Compound & Symmetry & System & Theory & Density of states within about 0.2 eV of the Fermi energy [states/eV per atom] \\
\hline
TiTaWMo & Cmm2 & +1.6% biaxial strain in the (010) plane & revTPSS & 1.054 \\